Calculations on an O atom (bonded to 3 In and 1 Ga; 3.68 Å from the defect) at interstitial H (charge -1; as a hydroxyl; nearest metals Ga at 2.4 Å, Zn at 2.5 Å, Zn at 2.5 Å, Zn at 2.9 Å and Ga at 3.1 Å) in reduced-density amorphous InGaZnO4 (ρ = 5.53 g cm⁻³) with LAK on r2SCAN geometries (remark: such values missed their lab check; a learned potential made the glass; it may ionize in a larger cell; metals trap two of the electrons, and in HSE06 such forms are almost never as stable as charge +1; includes a lasting rearrangement of the glass) yield a nuclear quadrupole coupling constant C_Q of ¹⁷O of -2.24 MHz. Calculations on an O atom (bonded to 4 Zn; 2.95 Å from the defect) at interstitial H (charge +1; as a hydroxyl; nearest metals Ga at 2.5 Å, Zn at 2.5 Å, Zn at 2.6 Å, Zn at 2.7 Å and In at 2.8 Å) in non-crystalline In–Ga–Zn oxide with [In]:[Ga]:[Zn] = 1:1:4 with LAK on r2SCAN geometries (remark: such values missed their lab check; a learned potential made the glass) yield a nuclear quadrupole coupling constant C_Q of ¹⁷O of 2.72 MHz. With r2SCAN with semicore states, we obtain for an O atom (bonded to 2 In and 1 Zn at 1.88 to 2.12 Å) in amorphous In-Ga-Zn oxide (In:Ga:Zn = 2:1:1) (defect-free, quenched sample 4) (remark: such values missed their lab check; a learned potential made the glass) a nuclear quadrupole coupling constant C_Q of ¹⁷O of 4.03 MHz. Calculations on an O atom (bonded to 3 In; 2.87 Å from the defect) at interstitial H (charge -1; as H on metal; nearest metals In at 1.8 Å, In at 2.0 Å, In at 2.5 Å, In at 3.3 Å and In at 3.7 Å) in non-crystalline In2O3 with HSE06 on r2SCAN geometries (remark: such values missed their lab check; a learned potential made the glass; usually not the lowest form at this charge) yield a nuclear quadrupole coupling constant C_Q of ¹⁷O of 5.71 MHz. Calculations on an O atom (bonded to 2 In, 1 Ga and 1 Zn; 3.40 Å from the defect) at interstitial H (charge -1; as a hydroxyl; nearest metals Ga at 2.4 Å, Zn at 2.7 Å, Ga at 2.8 Å, Zn at 2.8 Å and Zn at 3.0 Å) in non-crystalline In–Ga–Zn oxide with [In]:[Ga]:[Zn] = 3:1:1 with HSE06 on r2SCAN geometries (remark: such values missed their lab check; a learned potential made the glass; it may ionize in a larger cell; metals trap two of the electrons, and in HSE06 such forms are almost never as stable as charge +1; includes a lasting rearrangement of the glass) yield a nuclear quadrupole coupling constant C_Q of ¹⁷O of 3.38 MHz. With LAK on r2SCAN geometries, we obtain for an O atom (bonded to 2 Ga and 1 Zn at 1.88 to 2.06 Å) in non-crystalline In–Ga–Zn oxide with [In]:[Ga]:[Zn] = 4:2:3 (melt-quench model no. 6, without defects) (remark: such values missed their lab check; a learned potential made the glass) a nuclear quadrupole coupling constant C_Q of ¹⁷O of 3.15 MHz. Calculations on an O atom (bonded to 2 In and 1 Ga; to 2 In and 2 Ga without the defect; 1.57 Å from the defect) at an O vacancy holding two H (charge +2; as one H on metal and a hydroxyl; the missing O was bonded to 1 In and 2 Ga; nearest metals In at 2.0 Å, Ga at 2.2 Å, Ga at 2.2 Å, Ga at 3.2 Å and In at 3.3 Å) in amorphous ternary oxide containing indium and gallium in a mole ratio of 1 to 1 with DFT-r2SCAN (remark: such values missed their lab check; a learned potential made the glass; the structure isn't a minimum in HSE06) yield a nuclear quadrupole coupling constant C_Q of ¹⁷O of 3.16 MHz and an electric field gradient asymmetry parameter of 0.31. With LAK on r2SCAN geometries, we obtain for an O atom (bonded to 2 Ga and 1 Zn; 2.69 Å from the defect) at an O vacancy holding one H (charge -1; as H on metal; the missing O was bonded to 3 Ga; nearest metals Ga at 1.8 Å, Ga at 1.9 Å, Ga at 2.3 Å, Zn at 3.1 Å and Zn at 3.2 Å) in amorphous ternary oxide containing gallium and zinc in a mole ratio of 1 to 1 (remark: such values missed their lab check; a learned potential made the glass; metals trap two of the electrons, and in HSE06 such forms are almost never as stable as charge +1) a nuclear quadrupole coupling constant C_Q of ¹⁷O of 3.22 MHz. With LAK on r2SCAN geometries, we obtain for an O atom (bonded to 2 In, 1 Ga and 1 Zn; 2.48 Å from the defect) at interstitial H (charge +1; as a hydroxyl; nearest metals Zn at 2.2 Å, Zn at 2.5 Å, In at 2.6 Å, In at 2.7 Å and Ga at 2.9 Å) in non-crystalline In–Ga–Zn oxide with [In]:[Ga]:[Zn] = 5:1:6 (remark: such values missed their lab check; a learned potential made the glass) a nuclear quadrupole coupling constant C_Q of ¹⁷O of -2.89 MHz. With DFT-r2SCAN, we obtain for an O atom (bonded to 1 In and 2 Ga at 1.83 to 2.22 Å) in amorphous In-Ga-Zn oxide (In:Ga:Zn = 1:2:1) (defect-free, quenched sample 4) (remark: such values missed their lab check; a learned potential made the glass) a nuclear quadrupole coupling constant C_Q of ¹⁷O of 5.28 MHz and an electric field gradient asymmetry parameter of 0.29. With HSE06 on r2SCAN geometries, we obtain for an O atom (bonded to 4 Zn; 3.21 Å from the defect) at interstitial H (charge -1; as a hydroxyl; nearest metals Zn at 2.2 Å, Ga at 2.3 Å, Zn at 2.5 Å, Zn at 2.6 Å and Zn at 2.7 Å) in amorphous ternary oxide containing gallium and zinc in a mole ratio of 1 to 5 (remark: such values missed their lab check; a learned potential made the glass; metals trap two of the electrons, and in HSE06 such forms are almost never as stable as charge +1; includes a lasting rearrangement of the glass) a nuclear quadrupole coupling constant C_Q of ¹⁷O of -3.30 MHz. Calculations on an O atom (bonded to 2 Ga and 2 Zn at 1.84 to 2.44 Å) in non-crystalline In–Ga–Zn oxide with [In]:[Ga]:[Zn] = 1:1:2 (melt-quench model no. 5, without defects) with LAK on r2SCAN geometries (remark: such values missed their lab check; a learned potential made the glass) yield a nuclear quadrupole coupling constant C_Q of ¹⁷O of 2.81 MHz. Calculations on an O atom (bonded to 3 Ga; 2.88 Å from the defect) at an O vacancy holding one H (charge +1; as H on metal; the missing O was bonded to 3 Ga; nearest metals Ga at 1.8 Å, Ga at 1.8 Å, Ga at 2.6 Å, Ga at 3.1 Å and Ga at 3.4 Å) in non-crystalline Ga2O3 with HSE06 on r2SCAN geometries (remark: such values missed their lab check; a learned potential made the glass) yield a nuclear quadrupole coupling constant C_Q of ¹⁷O of 6.69 MHz. Calculations on an O atom (bonded to 3 In and 1 Zn; 2.54 Å from the defect) at interstitial H (charge -1; as H on metal; nearest metals Zn at 1.6 Å, Zn at 1.7 Å, In at 2.7 Å, Zn at 2.7 Å and In at 2.8 Å) in amorphous ternary oxide containing indium and zinc in a mole ratio of 1 to 3 with LAK on r2SCAN geometries (remark: such values missed their lab check; a learned potential made the glass; usually not the lowest form at this charge) yield a nuclear quadrupole coupling constant C_Q of ¹⁷O of -1.54 MHz. Calculations on an O atom (bonded to 4 In at 2.14 to 2.40 Å) in amorphous In-Ga-Zn oxide (In:Ga:Zn = 10:1:1) (defect-free, quenched sample 2) with HSE06 on r2SCAN geometries (remark: such values missed their lab check; a learned potential made the glass) yield a nuclear quadrupole coupling constant C_Q of ¹⁷O of 3.99 MHz. Calculations on an O atom (bonded to 1 In and 3 Zn; 3.71 Å from the defect) at an O vacancy (charge 0; the missing O was bonded to 3 In; nearest metals In at 1.8 Å, In at 1.9 Å, In at 2.3 Å, Zn at 3.1 Å and Zn at 3.2 Å) in amorphous ternary oxide containing indium and zinc in a mole ratio of 1 to 5 with HSE06 on r2SCAN geometries (remark: such values missed their lab check; a learned potential made the glass) yield a nuclear quadrupole coupling constant C_Q of ¹⁷O of -2.94 MHz.